First-principles data

With harmonic transition-state theory on RPBE//rev-vdW-DF2, we obtain for the reaction TaCp(NH)* + H* → Ta(NH)* + CpH* on N-terminated ε-TaN(10-11) (remark: the saddle has no imaginary mode on a rigid slab; the surface itself rearranges; the saddle is only one stage's, and another may be higher; DFT didn't follow the whole path; the saddle is mainly another motion than the bond's breaking) a log10 of the forward rate constant in s⁻¹ (200 °C, per site at unit coverages) of -29.0, a log10 of the forward rate constant in s⁻¹ (300 °C, per site at unit coverages) of -21.7, a log10 of the forward rate constant in s⁻¹ (400 °C, per site at unit coverages) of -16.6 and a log10 of the backward rate constant in s⁻¹ (300 °C, per site at unit coverages) of -4.8.
Calculations on the reaction SiH* → H* + Si* on Ir(100) with harmonic transition-state theory on rev-vdW-DF2 (remark: this method missed its lab check on barriers) yield a log10 of the forward rate constant in s⁻¹ (200 °C) of 5.0, a log10 of the forward rate constant in s⁻¹ (300 °C) of 6.4, a log10 of the forward rate constant in s⁻¹ (400 °C) of 7.4 and a log10 of the backward rate constant in s⁻¹ (300 °C, per site at unit coverages) of 4.9.
With harmonic transition-state theory on rev-vdW-DF2, we obtain for the reaction Mo((CH3)3CN)2(N(CH3)2)2* → Mo(CH3C(CH2)(CH3)N)((CH3)3CN)(N(CH3)2)2* + H* on Mo(110) precovered with 9.1 CO per nm² (1.75 nm² cell) (remark: this method missed its lab check on clean surfaces' barriers; the barrier may be far too high, as the path may not begin at the reactant's lowest pose; may be too fast, as any rise to the separated fragments isn't counted) a log10 of the forward rate constant in s⁻¹ (200 °C) of -1.4, a log10 of the forward rate constant in s⁻¹ (300 °C) of 1.4, a log10 of the forward rate constant in s⁻¹ (400 °C) of 3.4 and a log10 of the reaction probability per collision from the gas (300 °C, if the layer doesn't block it) of -10.2.
With harmonic transition-state theory on optB88-vdW//rev-vdW-DF2, we obtain for the reaction Ni(tmeda)Cl2* + Al(C2H5)2* → Ni(tmeda)Cl* + Al(C2H5)2Cl* on Al-terminated Ni2Al3(10-11) (tmeda: tetramethylethylenediamine) (remark: the same calculation in rev-vdW-DF2 missed its lab check on barriers) a log10 of the forward rate constant in s⁻¹ (200 °C, per site at unit coverages) of 5.1, a log10 of the forward rate constant in s⁻¹ (300 °C, per site at unit coverages) of 6.3, a log10 of the forward rate constant in s⁻¹ (400 °C, per site at unit coverages) of 7.1 and a log10 of the backward rate constant in s⁻¹ (300 °C, per site at unit coverages) of 1.1.
Calculations on the reaction MoOI2* → MoI2* + O* on Mo/Si-terminated tetragonal MoSi2(110) with harmonic transition-state theory on RPBE//rev-vdW-DF2 yield a log10 of the forward rate constant in s⁻¹ (200 °C) of 3.5, a log10 of the forward rate constant in s⁻¹ (300 °C) of 5.2, a log10 of the forward rate constant in s⁻¹ (400 °C) of 6.4 and a log10 of the backward rate constant in s⁻¹ (300 °C, per site at unit coverages) of 7.2.
With harmonic transition-state theory on r2SCAN+rVV10//rev-vdW-DF2, we obtain for the reaction Co(CO)(NO)* → Co(NO)* + CO* on the Al/Co termination of CoAl(110) precovered by O at 11.0 per nm² (0.91 nm² cell) (remark: the same calculation in rev-vdW-DF2 missed its lab check on clean surfaces' barriers; the surface itself rearranges; the energy of spin polarization is rev-vdW-DF2's; the program warned about an electronic state; the slab's lower magnetic state isn't used) a log10 of the forward rate constant in s⁻¹ (200 °C) of 5.2, a log10 of the forward rate constant in s⁻¹ (300 °C) of 6.7 and a log10 of the forward rate constant in s⁻¹ (400 °C) of 7.7.
Calculations on the dissociation step *CHCHO → *HCO + *CH on the (100) facet of Rh with harmonic transition-state theory on rev-vdW-DF2 (remark: this method missed its lab check on barriers) yield a log10 of the forward rate constant in s⁻¹ (200 °C) of 2.2, a log10 of the forward rate constant in s⁻¹ (300 °C) of 4.2, a log10 of the forward rate constant in s⁻¹ (400 °C) of 5.6 and a log10 of the backward rate constant in s⁻¹ (300 °C, per site at unit coverages) of -2.7.
Calculations on the surface reaction ZrHF3* → ZrF3* + H* on aluminum-terminated D023-ZrAl3(110) with harmonic transition-state theory on rev-vdW-DF2 (remark: this method missed its lab check on barriers) yield a log10 of the forward rate constant in s⁻¹ (200 °C) of 6.4, a log10 of the forward rate constant in s⁻¹ (300 °C) of 7.8, a log10 of the forward rate constant in s⁻¹ (400 °C) of 8.7 and a log10 of the backward rate constant in s⁻¹ (300 °C, per site at unit coverages) of 11.6.